Calculated properties

| crystal | symmetry | case | theory | result | experiment |
|---|---|---|---|---|---|
| rhombohedral LaThSbTe | R3m, No. 160 | - | r2SCAN+rVV10 | net moment 0.0 μB per atom | - |
| tetragonal Co4IrPt | P4/mmm, No. 123 | - | r²SCAN | shear modulus 70 GPa; Young's modulus 189 GPa | - |
| Tm11S14 | P-1 | - | r²SCAN | spin polarisation of the current, negative for the minority spin 0.00 %; lowest plasma frequency of any direction 3.07 eV; highest plasma frequency of any direction 3.61 eV; resistivity times mean free path 26.3 10⁻¹⁶ Ω m²; resistivity times mean free path, along the best axis 23.5 10⁻¹⁶ Ω m²; resistivity times mean free path, along the worst axis 31.3 10⁻¹⁶ Ω m² | - |
| trigonal Mg3Sb2 | - | - | r2SCAN+rVV10 | energy of formation -0.5 eV per atom | formation enthalpy = -68.1 kcal/mol |
| hexagonal ordered BaAlGe0.75Si0.25 | P63/mmc, No. 194 | - | r2SCAN+rVV10 | density 4.48 g/cm³; energy above competing phases -3 meV/atom; cohesive energy 3.97 eV/atom; states at Fermi level 0.44 per eV per atom | - |
| rhombohedral Cr3MoO6 | R3, No. 146 | - | r²SCAN | calculated band gap 1.4 eV | - |
| tetragonal ScZrNb4Cu3 | P4/nmm, No. 129 | - | r²SCAN | energy of formation -0.1 eV per atom | - |
| hexagonal ordered Cd0.75Zn0.25S | P63mc, No. 186 | - | r2SCAN+rVV10 | volume 23 Å³ per atom | - |
| InSbTeSe2 | R3m | - | r²SCAN | shear modulus 11 GPa; Young's modulus 30 GPa | - |
| CsPt4HgAs | Cmmm | - | r²SCAN | bulk modulus 47 GPa | - |
| LaIr2 | Fd-3m | - | r²SCAN | density 15.17 g/cm³; energy above competing phases -115 meV/atom; states at Fermi level 0.31 per eV per atom | - |
| monoclinic ordered PbZr0.75Ti0.25O3 | P21, No. 4 | - | HSE06 | energy of formation -2.5 eV per atom | - |
| Bi3Mg6InAl2Te6 | P31m | - | HSE06 | calculated band gap 0.9 eV | - |
| tetragonal BaAg4Al4(310) surface | I422, No. 97 | - | r²SCAN | surface energy 0.9 J/m² | - |
| orthorhombic Cu2In2O5 | Pna21, No. 33 | - | r2SCAN+U | net moment 0.0 μB per atom | - |
| InGa3N4 | P63mc | - | r²SCAN | energy of formation -0.5 eV per atom | - |
| monoclinic ordered AgGeSbSe2.5S0.5 | Pc, No. 7 | - | r²SCAN | volume 25 Å³ per atom | - |
| rhombohedral Ti3Nb2C3N2 | R-3m, No. 166 | - | r²SCAN | phonon-limited resistivity at 300 K along the best direction in r2SCAN 22.62 μΩ cm; ratio of the highest to the lowest resistivity by direction in r2SCAN 1.03; phonon-limited resistivity at 77 K by Ziman's formula in r2SCAN 1.89 μΩ cm; rise of the phonon-limited resistivity with temperature at 300 K in r2SCAN 0.438 % per K; Drude lifetime of the electrons at 300 K in r2SCAN 5.5 fs; plasma energy in r2SCAN 6.22 eV | - |
| rhombohedral Pt6SbAsTe2(0001) surface | R3m, No. 160 | - | r2SCAN+D4 | surface energy 0.3 J/m² | - |
| monoclinic TmYO2(O2) | Cm, No. 8 | - | r²SCAN | volume 12 Å³ per atom | - |
| monoclinic ordered GeSe0.8S0.2 | C2/m, No. 12 | - | r2SCAN+rVV10 | energy of formation -0.2 eV per atom | - |
| tetragonal Cu5Be2Si2BS10 | I-4, No. 82 | temperature: 300 | Boltzmann equation in r2SCAN | mean width of the phonons, as a share of their frequency, in r2SCAN at 300 K 2.2 % | - |
| orthorhombic Hg(NH2)Cl | Pmma, No. 51 | - | r2SCAN+rVV10 | bulk modulus 38 GPa | - |
| monoclinic Mg2NbO2F3 | P2/m, No. 10 | temperature: 300 | Boltzmann equation in r2SCAN | mean lattice thermal conductivity at 300 K by the Boltzmann equation in r2SCAN 13.73 W/(m K); lattice thermal conductivity in r2SCAN at 300 K in the worst direction 4.30 W/(m K); ratio of the lattice thermal conductivity in r2SCAN at 300 K in the best direction to that in the worst 5.4; mean width of the phonons, as a share of their frequency, in r2SCAN at 300 K 1.0 %; share of the lattice thermal conductivity that is tunnelling between modes at 300 K by the Boltzmann equation in r2SCAN 5.69 % | - |
| triclinic CaCu2SnGeTe4 | P1, No. 1 | element: Sn | r2SCAN+rVV10, calibrated | isomer shift of ¹¹⁹Sn 3.50 mm/s | - |
| tetragonal NdPdSb2 | P4/nmm, No. 129 | - | r2SCAN, from the Fermi surface | mean plasma frequency 3.83 eV | - |
| TmMn6GaGe5 | Cmm2 | - | r²SCAN | density 7.66 g/cm³; energy above competing phases 38 meV/atom; states at Fermi level 0.41 per eV per atom | - |
| rhombohedral NaZn2ScO4 | R-3m, No. 166 | - | r²SCAN | bulk modulus 125 GPa | - |
| tetragonal Cu2AuGa8 | P4/mmm, No. 123 | - | r²SCAN | shear modulus 34 GPa; Young's modulus 89 GPa | - |
| triclinic (C2H6)(CH4)(HCl)2(PBrF2) | P-1, No. 2 | - | the Bethe-Salpeter equation (on r2SCAN's bands) | binding energy of the lowest singlet exciton by the Bethe-Salpeter equation 2.950 eV; height of the lowest singlet exciton above the lowest triplet 1593.9 meV; separation of the lowest singlet from the first that isn't dark 0.000 meV | - |
| trigonal Nb3TeIBr3Cl3 | P-3m1, No. 164 | - | DD-r2SCANH with spin-orbit coupling | excess of the least direct gap over the band gap by DD-r2SCANH 0.00 eV | - |
| Al2Ti2SiO9 | C2/c | - | r²SCAN | volume 9 Å³ per atom | - |